DFT results

Q: What does DFT (PBEsol) give for Mg3W7N12 (P-31m)?
A: The magnetic moment is 0.00 μB/atom.